Q: What does DFT (r2SCAN) give for model 2 of an O vacancy with added 2 H near the a-SiO2/a-InGaZnO4 interface (5.7 Å into the amorphous SiO2 from interface 1) (remark: one site in one model; shallow levels aren't counted; the passivant doesn't stay bonded at the defect; includes a wider rearrangement of the stack; its depth differs with its charge)?
A: The stable charge with the Fermi level at the VBM of amorphous InGaZnO4 is 4 e and the stable charge with the Fermi level at the CBM of amorphous InGaZnO4 is 0.00 e.

Q: What does TASK give for Cu_Ga + H near the interface of amorphous Al2O3 on amorphous InGaZnO4 (1.9 Å into the amorphous InGaZnO4 from interface 1) (remark: one site in one model; shallow levels aren't counted)?
A: The stable charge with the Fermi level at the VBM of amorphous InGaZnO4 is 0.00 e and the stable charge with the Fermi level at the CBM of amorphous InGaZnO4 is -1 e.